Calculated properties

monoclinic KRbSbScTe4 (No. 10)
functional: BLYP
remark: doubtful: it includes the strain energy of another functional's geometry
ΔE_mix vs. P2/m K2ScSbTe4 and P2/m Rb2ScSbTe4: 5.985 meV atom⁻¹